Pb2Sn2Se3Te in Pmmm by HSE06 => ΔH_f -0.45 eV per atom
Sc2SbAsO6 in R3m by DSH => computed direct band gap 6.296 eV
Mg2Hg2S3Te in Cmmm by HSE06 => cell volume per atom 21.6 Å3/atom
In2AlGaP3As in Cm, +1% biaxial strain in the (010) plane by DD-r2SCANH => computed band-gap energy 1.76 eV
CsK3BeBi2 in R3m by HSE06 => ΔH_f -0.33 eV per atom
Co2TaSi2 in I4/mmm by PBEsol => softest optical mode frequency at q = 0 (negative if unstable) 128.5 1/cm
CuInSn in P42/mmc by HSE06 => mean density of states in a window of roughly ±0.2 eV centred on E_F 0.352 states/eV per atom
AgMg2AlS4 in I-42m by PBEsol => bulk elastic modulus 65 GPa
B2NP in R3m, biaxial ε_∥ = +3%, (10-10) plane by r²SCAN => computed direct band gap 1.050 eV
TaMoRu4Pt2 in I4/mmm by SevenNet-l3i5 (machine-learned potential) => softest optical mode frequency at q = 0 (negative if unstable) -73.07 1/cm
Cd2Zn in C2/m by r²SCAN => cell volume per atom 19.8 Å3/atom
W2Mo2GeSi7 in P4mm by PET-MAD-S 1.6 (machine-learned potential) => C44 183.6 GPa, ν_VRH 0.150, longitudinal acoustic velocity (polycrystalline average) 7.085 km/s, transverse wave speed c_T in a polycrystalline solid 4.545 km/s, Debye temperature derived from elastic moduli 623.9 K
Al4AsS3 in I4/mmm by HSE06 => mean density of states in a window of roughly ±0.2 eV centred on E_F 0.297 states/eV per atom
Ag4TiSe4 in I-42m by PBEsol (remark: without LO-TO splitting) => top zone-centre optical mode 291 1/cm
Ge3S4Se2 in C2/m by rVV10 => bulk elastic modulus 39 GPa
SnTiO3 in P21/m by CAM-B3LYP => computed direct band gap 6.286 eV
In4BiSb3S12 in Pm by r2SCAN+D3(BJ)-ATM => ΔH_f -0.64 eV per atom
Ga3VO7 in R3m, biaxial ε_∥ = +1%, (11-20) plane by r²SCAN => lattice parameter a 8.113 angstrom, lattice parameter c 7.010 angstrom, density 4.687 g/cc, ⟨d_NN⟩ 1.800 angstrom, minimum first-shell distance around Ga 1.860 angstrom, largest Ga–ligand distance in the first coordination shell 2.045 angstrom
Sr2H3Br in P-3m1 by HSE06 => C13 15.16 GPa, C33 65.38 GPa, C44 22.69 GPa, ν_VRH 0.241, longitudinal acoustic velocity (polycrystalline average) 4.100 km/s, transverse wave speed c_T in a polycrystalline solid 2.395 km/s
Zr6PtSb2 in P-62m, +3.6% biaxial strain in the (11-20) plane by r2SCAN+SOC => cell volume per atom 22.9 Å3/atom
SnMoS3Te in P3m1 by HSE06 (remark: doubtful: it includes the strain energy of another functional's geometry) => ΔH_f -0.30 eV per atom
V4Pt in R-3m by PET-OMat-S (machine-learned potential) => G_VRH 70.93 GPa, VRH-averaged elastic modulus E 190.5 GPa, C11 286.9 GPa, C12 179.3 GPa, C13 146.5 GPa, C33 303.5 GPa
GaAl3N3P in Amm2, -1.5% uniaxial strain along [010] by r²SCAN => cell volume per atom 12.6 Å3/atom
LiLu2RuO6 in P21/c, -2.4% uniaxial strain along [010] by HISS => computed band-gap energy 3.22 eV
Ag2CdGeS3Se in Cm by r²SCAN => cell volume per atom 23.8 Å3/atom
LuRhPtAu in Pmmm by SCAN (remark: doubtful: it includes the strain energy of another functional's geometry) => ΔH_f -0.91 eV per atom
scheelite-type CaWO4, uniaxial strain ∥ [001]: -2% by r2SCAN+D3(BJ) => computed band-gap energy 4.59 eV
Zn3S2Se in P3m1, biaxial ε_∥ = +3%, (0001) plane by LDA => ΔE vs. the undeformed cell 16.06 meV atom⁻¹, average of the two in-plane principal stresses (tension taken as positive) 4.504 GPa
Pb4Sn2S3Se3 in C2/m by r2SCAN+rVV10 (remark: doubtful: it includes the strain energy of another functional's geometry) => ΔH_f -0.62 eV per atom
NaAgHgGeSSe3 in P1 by LDA (remark: doubtful: it includes the strain energy of another functional's geometry) => energy of mixing ΔE_mix (reference states: Ag2HgGeSSe3 and Na2HgGeSSe3, both in space group Cm) 12.96 meV atom⁻¹
ZrNiSi in Imma by HSE06 => cell volume per atom 14.2 Å3/atom
Ti4GaC2As in P-6m2 by LDA => mean density of states in a window of roughly ±0.2 eV centred on E_F 0.579 states/eV per atom